monoclinic AlGa$_3$Te$_2$SSe (Cm) / DFT (LDA) (remark: doubtful: it includes the strain energy of another functional's geometry) / enthalpy of mixing ΔH$_{mix}$ from the P3m1 end members AlGa$_3$Te$_3$Se and AlGa$_3$S$_3$Se 20.96 meV per atom